Nb5W3 [Cmmm, no. 65] by GGA-PBEsol → volume per atom 16.7 Å³/atom
TaIrCo [P63/mmc] by GGA-PBEsol → volume per atom 13.6 Å³/atom